{"formula": "ordered RbBe4As0.5P2.5", "sg": "No. 10", "xc": "optB88-vdW", "remark": "doubtful: it includes the strain energy of another functional's geometry", "energy of mixing from RbBe4P3 and RbBe4As3 in the R-3m structure [meV/atom]": 0.845}
{"formula": "RbBe4As2P", "sg": "No. 12", "xc": "PBEsol", "energy of mixing from RbBe4P3 and RbBe4As3 in the R-3m structure [meV/atom]": 4.352}